NiSbAsO6 (space group P-31c) was studied in r²SCAN+U, where its stiffness coefficient c11 equals 359 GPa, its stiffness coefficient c12 equals 161 GPa, its stiffness coefficient c13 equals 76.6 GPa, its stiffness coefficient c33 equals 199 GPa, its stiffness coefficient c44 equals 65.0 GPa and its stiffness coefficient c15 equals -6.1 GPa. Within r²SCAN+U, triclinic FeVO4·H2O (space group P-1, no. 2) is found to have a stiffness coefficient c44 of 36.6 GPa, a stiffness coefficient c55 of 28.7 GPa, a stiffness coefficient c66 of 53.6 GPa, a stiffness coefficient c14 of -4.2 GPa, a stiffness coefficient c15 of -5.2 GPa and a stiffness coefficient c16 of 0.5 GPa. Within r²SCAN, TbAl4 (space group Imma) is found to have a stiffness coefficient c11 of 169 GPa, a stiffness coefficient c12 of 44.4 GPa, a stiffness coefficient c13 of 40.9 GPa, a stiffness coefficient c22 of 142 GPa, a stiffness coefficient c23 of 37.8 GPa and a stiffness coefficient c33 of 190 GPa. Within r²SCAN, triclinic SrAlSi5O2N7 (space group P1, no. 1) is found to have a stiffness coefficient c11 of 298 GPa, a stiffness coefficient c12 of 84.8 GPa, a stiffness coefficient c13 of 61.1 GPa, a stiffness coefficient c22 of 294 GPa, a stiffness coefficient c23 of 131 GPa and a stiffness coefficient c33 of 294 GPa. hexagonal Dy12Re5C15 (space group P-62m, no. 189) was studied in r²SCAN, where its stiffness coefficient c11 equals 279 GPa, its stiffness coefficient c12 equals 95.1 GPa, its stiffness coefficient c13 equals 56.5 GPa, its stiffness coefficient c33 equals 278 GPa and its stiffness coefficient c44 equals 50.6 GPa. Zn2Si2SbAs3 (space group C2) was studied in r²SCAN, where its stiffness coefficient c11 equals 130 GPa, its stiffness coefficient c12 equals 50.0 GPa, its stiffness coefficient c13 equals 33.5 GPa, its stiffness coefficient c22 equals 112 GPa, its stiffness coefficient c23 equals 49.6 GPa and its stiffness coefficient c33 equals 128 GPa. Within r²SCAN+rVV10, triclinic C30H18O6 (space group P-1, no. 2) is found to have a stiffness coefficient c11 of 19.3 GPa, a stiffness coefficient c12 of 10.7 GPa, a stiffness coefficient c13 of 6.0 GPa, a stiffness coefficient c22 of 17.8 GPa, a stiffness coefficient c23 of 6.1 GPa and a stiffness coefficient c33 of 28.1 GPa. TmCuB5O10 (space group Ibam) was studied in r²SCAN, where its stiffness coefficient c44 equals 147 GPa, its stiffness coefficient c55 equals 36.0 GPa and its stiffness coefficient c66 equals 22.4 GPa. Within r²SCAN, monoclinic Gd2TiO5 (space group P21/c, no. 14) is found to have a stiffness coefficient c46 of 2.3 GPa. orthorhombic NbCo (space group Cmcm, no. 63) was studied in r²SCAN, where its stiffness coefficient c44 equals 124 GPa, its stiffness coefficient c55 equals 111 GPa and its stiffness coefficient c66 equals 25.4 GPa. Within r²SCAN, orthorhombic Cd2OS (space group Cmc21, no. 36) is found to have a stiffness coefficient c11 of 129 GPa, a stiffness coefficient c12 of 62.1 GPa, a stiffness coefficient c13 of 60.7 GPa, a stiffness coefficient c22 of 135 GPa, a stiffness coefficient c23 of 75.6 GPa and a stiffness coefficient c33 of 83.2 GPa. orthorhombic La2IrPtZn4 (space group Amm2, no. 38) was studied in r²SCAN, where its stiffness coefficient c11 equals 93.9 GPa, its stiffness coefficient c12 equals 103 GPa, its stiffness coefficient c13 equals 46.0 GPa, its stiffness coefficient c22 equals 132 GPa, its stiffness coefficient c23 equals 63.1 GPa and its stiffness coefficient c33 equals 122 GPa.